First-principles data

hexagonal ScLiSeS (No. 187), superlattice, 1/1 stacking / DFT (PBEsol) / cell volume per atom 21.7 Å³/atom
rhombohedral InScB2O6 (No. 148), superlattice, 1/1 stacking / DFT (PBEsol) / cell volume per atom 10.2 Å³/atom
hexagonal ordered W0.5Mo0.5S2 (No. 187) / GFN1-xTB (tight binding) (remark: doubtful: it relaxed to a cell whose proportions differ from the given one's by over 8%) / cell volume per atom 17.3 Å³/atom
hexagonal intermetallic LuZr (No. 187), superlattice, 3/3 stacking / DFT (PBE) / cell volume per atom 26.0 Å³/atom